The neutral V_O defect in CuMoO4-III (2i, frac. coords. 0.28 0.95 0.91, μ_O at the O-rich limit) was studied in r²SCAN, where its formation energy of the unrelaxed defect equals 4.17 eV.
A small hole polaron in KCu3Te2 [C2/m] was studied in r²SCAN (remark: no self-trapped carrier was found), where its trapping energy E_trap equals 0.00 eV.
Within r²SCAN, the (101) surface of zircon-type ScVO4 [I41/amd] (ending in Sc over 2 O) is found to have an outward displacement of the outermost Sc atoms relative to the slab centre of -0.41 Å.
Within HSE06, a (111) slab of TmNiBi [F-43m] (Bi-terminated, with Ni beneath, from the bulk band edges) (remark: 4f levels left out) is found to have an E_vac − E_CBM of 4.4 eV.
Within r²SCAN with HSE06 band edges, the N_O defect in ordered PbZr0.2Ti0.8O3 [Cmm2] (8f site, fractional coordinates 0.25, 0.35, 0.35) is found to have a charge-state transition level (+3/+2) referenced to the VBM of 0.34 eV and a charge-state transition level (+3/+2) under the CBM of 2.87 eV.
A (10-1) slab of RbMnF4·H2O [C2/c] (H-terminated, with HO beneath) was studied in r²SCAN+U, where its mean in-plane tensile surface stress equals 0.2 N/m.
The Se_As defect in β-LiAsSe2 (growth conditions giving the lowest defect formation energy) was studied in r²SCAN with HSE06 band edges, where its formation energy at the VBM for charge state +1 equals 0.06 eV, its formation energy at the VBM for charge state 0 equals 0.60 eV and its formation energy at the VBM for charge state -1 equals 1.21 eV.
As on Si's site next to interstitial H in zinc-blende SiGe [F-43m] (an ordered alloy) was studied in HSE06 (remark: As_Si–H_i can rearrange into a lower defect), where its complex binding energy (Fermi energy at the valence band edge, positive means attraction) equals -0.36 eV.